Computed values

[r2SCAN] Ru in #225, compressed along the [111] axis, cell otherwise free to relax (remark: past the first instability in r2SCAN): stored elastic energy at 16% strain in compression = 830.5 meV per atom